Simulation summary

N2H4 adsorbed on Mo(321) precovered with 2.4 (Cp) per nm², 1.67 nm² cell by optB88-vdW//rev-vdW-DF2 (remark: the same calculation in rev-vdW-DF2 missed its lab check on clean surfaces; the layer has a lower arrangement that the search missed; the clean surface's cell may differ in width) → ΔE_ads relative to the clean surface (positive = weaker adsorption) 0.29 eV
SiHCl3 adsorbed on Si-terminated CoSi2(111) precovered with 3.4 acac per nm², 1.49 nm² cell, acac: acetylacetonate by RPBE//rev-vdW-DF2 (remark: the same calculation in rev-vdW-DF2 missed its lab check on clean surfaces; the layer rearranges into a lower form than its reference; the layer has a lower arrangement that the search missed; the clean surface's cell may differ in width) → ΔE_ads relative to the clean surface (positive = weaker adsorption) -0.02 eV
iodine adatom on the (0001) face of ruthenium with a pre-existing C5H5 adlayer of 1.9 rings per nm², surface cell area 1.59 nm² by RPBE//rev-vdW-DF2 (remark: the same calculation in rev-vdW-DF2 missed its lab check on clean surfaces; the clean surface's cell may differ in width) → ΔE_ads relative to the clean surface (positive = weaker adsorption) 0.20 eV
HCO on Rh(111) with 3.0 preadsorbed PF3 per nm², surface cell area 1.01 nm² by RPBE//rev-vdW-DF2 (remark: the same calculation in rev-vdW-DF2 missed its lab check on clean surfaces; an adsorbed state may be short-lived) → ΔE_ads relative to the clean surface (positive = weaker adsorption) 0.09 eV
HCOO adsorbed on Ir(211) precovered with 1.6 hfac per nm², 1.82 nm² cell, hfac: hexafluoroacetylacetonate by RPBE//rev-vdW-DF2 (remark: the same calculation in rev-vdW-DF2 missed its lab check on clean surfaces; the clean surface's cell may differ in width) → ΔE_ads relative to the clean surface (positive = weaker adsorption) 0.12 eV
SiH3Cl(ads) on NiSi(111) (Ni/Si-terminated, precovered with Cp at 1.9 × 10¹⁴ cm⁻²), surface cell area 1.54 nm² by rev-vdW-DF2 (remark: this method missed its lab check on clean surfaces; an adsorbed state may be short-lived; the clean surface's cell may differ in width; it binds differently on the clean surface) → ΔE_ads relative to the clean surface (positive = weaker adsorption) -0.17 eV